The reaction O-H* + RuO4 → O-RuO3(OH)* at a full inhibitor layer of acetic acid (bound by AcOH + OH* → C2H3O2* + H2O; 3.4 per nm²) on amorphous SiO2 with 4.1 OH per nm² (1.45 nm² cell, gas at 10 Pa) was studied in transition-state theory on HSE06-D3(BJ)//r2SCAN+rVV10 (remark: not checked against measurements; one patch of a glass that a learned potential made; the slab has a lower form; with estimated vibrations), where its log k (base 10, k in s⁻¹) for the surface reaction from the adsorbed state at 250 °C equals -7.3.
The reaction [C4H9S]* + HfCp(NMe2)3 → NMe2* + [C4H9S]Hf(C5H5)(NMe2)2 (HfCp(NMe2)3 = (cyclopentadienyl)tris(dimethylamido)hafnium) at a full inhibitor layer of butanethiol (bound by BuSH + OH* → C4H9S* + H2O; 3.3 per nm²), less one molecule per cell, on a-HfO2 with an OH site density of 6.7 sites/nm² (1.19 nm² supercell, gas pressure 10 Pa) was studied in transition-state theory on rev-vdW-DF2//r2SCAN+rVV10 (remark: not checked against measurements; from a constrained structure, not a true saddle; one patch of a glass that a learned potential made; the constraint may raise the top; the products lie above the transition state; with estimated vibrations), where its log k (base 10, k in s⁻¹) for the surface reaction from the adsorbed state at 250 °C equals -2.8.
The reaction [C6H13S]* + HfCp(NMe2)3 → NMe2* + [C6H13S]Hf(C5H5)(NMe2)2 (HfCp(NMe2)3 = (cyclopentadienyl)tris(dimethylamido)hafnium) at a full inhibitor layer of hexanethiol (bound by HexSH → C6H13S* + ½ H2; 5.7 per nm²), less one molecule per cell, on clean (0001) surface of ruthenium (1.57 nm² supercell, gas pressure 10 Pa) was studied in transition-state theory on optB88-vdW//r2SCAN+rVV10 (remark: not checked against measurements; from a constrained structure, not a true saddle; with estimated vibrations), where its log k (base 10, k in s⁻¹) for the surface reaction from the adsorbed state at 250 °C equals -50.9.
Within transition-state theory on ωB97M-V//r2SCAN+rVV10, the reaction O-[C3H9Si]* + AlMe2(OiPr) → O-AlMe(OiPr)* + [C3H9Si]Me (AlMe2(OiPr) = isopropoxodimethylaluminium) at a full inhibitor layer of (dimethylamino)trimethylsilane (bound by SiMe3(NMe2) + H* → SiC3H9* + C2H7N; 2.7 per nm²), less one molecule per cell, on a-Al2O3 with an OH site density of 7.2 sites/nm² (1.11 nm² supercell, gas pressure 10 Pa) (remark: not checked against measurements; a higher saddle may lie on the way; one patch of a glass that a learned potential made; the slab has a lower form; with estimated vibrations) is found to have a log k (base 10, k in s⁻¹) for the surface reaction from the adsorbed state at 250 °C of -6.4.
Within transition-state theory on ωB97M-V//r2SCAN+rVV10, the reaction O-H* + Ru(EtCp)2 → O-Ru(EtCp)* + EtCpH (Ru(EtCp)2 = bis(ethylcyclopentadienyl)ruthenium) at a full inhibitor layer of butylphosphonic acid (bound by BuPO3H2 + OH* → PC4H10O3* + H2O; 4.5 per nm²) on hydroxylated monoclinic ZrO2 (-111) surface with a bridging OH density of 4.5 nm⁻² (1.33 nm² supercell, gas pressure 10 Pa) (remark: not checked against measurements; from a constrained structure, not a true saddle; the reference layer relaxed to a lower form; with estimated vibrations) is found to have a log k (base 10, k in s⁻¹) for the surface reaction from the adsorbed state at 250 °C of -86.3.
Within transition-state theory on HSE06-D3(BJ)//r2SCAN+rVV10, the reaction O-H* + Hf(MeCp)2Me2 → O-Hf(MeCp)Me2* + MeCpH (Hf(MeCp)2Me2 = dimethylbis(methylcyclopentadienyl)hafnium) on a-TiO2 with an OH site density of 4.1 sites/nm² (1.46 nm² supercell, gas pressure 10 Pa) (remark: r2SCAN+rVV10 missed its lab check on sticking probabilities; an upper limit; one patch of a glass that a learned potential made; with estimated vibrations) is found to have a log k (base 10, k in s⁻¹) for the surface reaction from the adsorbed state at 250 °C of 1.3.
Within transition-state theory on rev-vdW-DF2//r2SCAN+rVV10, the reaction Mo(PhEt)2 → Mo(PhEt)* + PhEt (Mo(PhEt)2 = bis(ethylbenzene)molybdenum) on a-Ta2O5 with an OH site density of 4.7 sites/nm² (1.27 nm² supercell, gas pressure 10 Pa) (remark: this method missed its lab check on sticking probabilities; a lower path may exist; crowded by its periodic images; from a constrained structure, not a true saddle; one patch of a glass that a learned potential made; the slab has a lower form; with estimated vibrations) is found to have a log k (base 10, k in s⁻¹) for the surface reaction from the adsorbed state at 250 °C of -10.4.
The reaction [C2H5S]* + Mo(CO)6 → [C2H5S]Mo(CO)5* + CO at a full inhibitor layer of ethanethiol (bound by EtSH → C2H5S* + ½ H2; 6.1 per nm²), less one molecule per cell, on clean (110) surface of tungsten (1.48 nm² supercell, gas pressure 10 Pa) was studied in transition-state theory on optB88-vdW//r2SCAN+rVV10 (remark: not checked against measurements; an unconfirmed saddle; other bonds change too; with estimated vibrations), where its log k (base 10, k in s⁻¹) for the surface reaction from the adsorbed state at 250 °C equals 4.4.
Within transition-state theory on rev-vdW-DF2//r2SCAN+rVV10, the reaction N-H* + Ru(tmm)(CO)3 → N-Ru(CO)3(tmm·H)* (Ru(tmm)(CO)3 = tricarbonyl(trimethylenemethane)ruthenium) at a full inhibitor layer of benzotriazole (bound by benzotriazole + NH2* → C6H4N3* + NH3; 3.4 per nm²), less one molecule per cell, on non-crystalline Si3N4 with 4.3 surface NH2 and 4.3 surface NH per square nanometer (1.16 nm² supercell, gas pressure 10 Pa) (remark: not checked against measurements; from a constrained structure, not a true saddle; its edge-sharing tetrahedra may be unusually reactive; one patch of a glass that a learned potential made; the slab has a lower form; the true top may be higher; with estimated vibrations) is found to have a log k (base 10, k in s⁻¹) for the surface reaction from the adsorbed state at 250 °C of -0.4.
The reaction [CH3O]* + HfCl4 → Cl* + [CH3O]HfCl3 at a full inhibitor layer of trimethoxy(propyl)silane (bound by Si(nPr)(OMe)3 → SiC5H13O2* + CH3O*; 1.7 per nm²) on bare TiN(100) slab (1.78 nm² supercell, gas pressure 10 Pa) was studied in transition-state theory on optB88-vdW//r2SCAN+rVV10 (remark: not checked against measurements; from a constrained structure, not a true saddle; its electronic state is in doubt; the top may be a constrained point on the way into the layer; with estimated vibrations), where its log k (base 10, k in s⁻¹) for the surface reaction from the adsorbed state at 250 °C equals 9.8.
Within transition-state theory on rev-vdW-DF2//r2SCAN+rVV10, the reaction Hf(NMe2)4 → Hf(NMe2)3* + NMe2* (Hf(NMe2)4 = tetrakis(dimethylamido)hafnium) at a full inhibitor layer of pivalic acid (bound by tBuCOOH → C5H9O2* + ½ H2; 3.4 per nm²) on clean (111) surface of copper (1.48 nm² supercell, gas pressure 10 Pa) (remark: not checked against measurements; a higher saddle may lie on the way; an unconfirmed saddle; the inhibitors move aside, over an unknown barrier; with estimated vibrations) is found to have a log k (base 10, k in s⁻¹) for the surface reaction from the adsorbed state at 250 °C of -17.5.
The reaction Hf(NMe2)4 → Hf(NMe2)3* + NMe2* (Hf(NMe2)4 = tetrakis(dimethylamido)hafnium) at a full inhibitor layer of 3-hexyne (bound by hexyne → C6H9* + H*; 2.6 per nm²) on clean (001) surface of C54-TiSi2 (1.57 nm² supercell, gas pressure 10 Pa) was studied in transition-state theory on optB88-vdW//r2SCAN+rVV10 (remark: not checked against measurements; the slab has a lower form; with estimated vibrations), where its log k (base 10, k in s⁻¹) for the surface reaction from the adsorbed state at 250 °C equals -16.6.